First-principles data

compound & system & theory & frequency of the lowest Γ-point optical mode (negative values denote imaginary frequencies) [cm⁻¹] \\
\hline
ilmenite-type SnCaO₃ & uniaxially strained by -3% along [112̄0] & HSE06 hybrid DFT & 158.2 \\